{"compound": "gaseous AlMe(PH3)", "system": "name: methyl(phosphine)aluminium", "method": "ωB97M-V//ωB97X-D3(BJ)", "remark": "more diffuse functions might bind the anion more; the ion is at best metastable", "Al 3p share of the extra electron's orbital in the relaxed anion [%]": 66, "H 1s share of the extra electron's orbital in the relaxed anion [%]": 16, "P 3p share of the extra electron's orbital in the relaxed anion [%]": 12, "share of the extra electron's orbital in the relaxed anion that lies outside the free atoms' occupied shells [%]": 7, "root-mean-square radius of the extra electron's orbital in the relaxed anion [Å]": 2.6}
{"compound": "one Co atom on free-standing monolayer 1H-WSe2 with two Se vacancies, one in each face and as close as they can be", "method": "r2SCAN+rVV10", "remark": "not checked against measurements", "barrier to pass through the sheet from where it lands [eV]": 1.48}
{"compound": "amorphous InGaZnO4 of low density (4.75 g/cm³)", "system": "O atom (neighbours Ga at 1.87 Å (which has 4 O), Ga at 2.03 Å (4 O), In at 2.21 Å (5 O), In at 2.28 Å (5 O); 2.63 Å from the defect) at interstitial H (charge -1; as H on metal; nearest metals Ga at 1.6 Å, In at 2.6 Å, Zn at 2.7 Å, In at 3.4 Å and Ga at 3.6 Å)", "method": "r²SCAN", "remark": "not checked against measurements; a learned potential made the glass; usually not the lowest form at this charge; without the cell's charged background, about 0.2 eV higher per unit of positive charge; with the core hole its sign may differ", "initial-state O 1s binding-energy shift (relative to its element's mean in the defect-free film) [eV]": 0.39, "initial-state O 1s binding-energy shift (relative to the same atom without the defect) [eV]": -0.67}
{"compound": "Mn-doped (101̄2)[12̄10] symmetric tilt GB in hcp Ru", "system": "one solute atom per 0.69 nm²", "method": "r²SCAN", "remark": "only its sign was checked against measurements", "Rice-Wang change in the work of separation per solute atom (negative if embrittling) (solute at its most stable site on either fracture surface) [eV]": -0.63, "change in the work of separation per area (solute at its most stable site on either fracture surface) [J/m²]": -0.15}
{"compound": "m-HfO₂", "system": "Hf-site Al, charge 0, spin 1/2, about C1 symmetry, nucleus: O with 1 Al at 1.85 Å and 2 Hf at 2.03 to 2.13 Å, 2.65 Å from the atom with the most spin", "method": "PBEsol on HSE06 geometries", "remark": "a lower, rearranged state exists", "isotropic ¹⁷O hyperfine coupling a [MHz]": -6.58, "axial ¹⁷O hyperfine coupling b (A∥ = a + 2b) [MHz]": -12.5, "quadrupole coupling eQVzz/h of ¹⁷O [MHz]": -0.86, "net spin on the atom (in its Voronoi cell) [electrons]": 0.080}
{"compound": "Rh(PF₃)₃* → Rh(PF₃)₂* + PF₃* on Al/Rh-terminated RhAl(110)", "method": "harmonic transition-state theory on RPBE//rev-vdW-DF2", "log10 of the forward rate constant in s⁻¹ (200 °C)": 5.8, "log10 of the forward rate constant in s⁻¹ (300 °C)": 7.0, "log10 of the forward rate constant in s⁻¹ (400 °C)": 7.8, "log10 of the backward rate constant in s⁻¹ (300 °C, per site at unit coverages)": -0.4}
{"compound": "(0001) surface of β-Si₃N₄ bearing 6.0 NH₂ and 6.0 NH per square nanometer", "system": "loss peak (mostly the Mo-N stretch of N bonded to Mo and Si) in the infrared difference spectrum (after less before, reacting groups only, field normal to the surface, 20 cm-1 line width) of the step N-MoCl4* + NH3 → N-MoCl3(NH2)* + HCl (earlier: MoCl5 binds at N-H and loses Cl as HCl; one surface proton had also moved), 1.5 nm² cell", "method": "r2SCAN+rVV10", "remark": "not checked against measurements; the product may have lower forms", "infrared intensity lost (per cell, as that of one line of the same height) [km/mol]": 120}
{"compound": "bridged organosilica glass (SiCOH) with 25% CH₂ and 75% O bridges (simulated as Si₃₂C₁₆O₄₈H₃₂)", "system": "one HCl molecule, at one cell's bottleneck, in a ring of 10 Si, 3 C and 7 O atoms, centred 1.3 Å from the nearest atom of the undisturbed glass, closest contact H to O 1.71 Å", "method": "rev-vdW-DF2 on r2SCAN+rVV10 geometries", "remark": "not checked against measurements; the glass is a bond-switching model; the top is approximate, as no saddle converged", "barrier to permeation (highest point of the easiest path through the glass, relative to the free gas) [eV]": 1.21, "barrier to diffusion (highest point of the easiest path through the glass, relative to the lowest site) [eV]": 1.71}